compound	symmetry	method	density of states within about 0.4 eV of the Fermi energy [states/eV per atom]
Ge2TaTi2	P4/mbm	vdW-DF	0.518
Nb8Ge	Fmmm	HSEsol	0.766